PBE run on fluorite-type CoSi2 (Fm-3m) finished: cell length a = 5.360 Å, D_calc = 4.965 g/cm^3, mean distance to the closest neighbouring atom = 2.321 Å, minimum first-shell distance around Si = 2.321 Å, maximum distance from Si to its first-shell neighbors = 2.321 Å; vs experiment: a = 5.36 Å (fluorite, 298 K), density 4.92 g/cm³ (CaF2 type)
PBE+D3(BJ) run on orthorhombic GeO₈SiSn₂ (Cmm2) finished: formation enthalpy = -1.77 eV per atom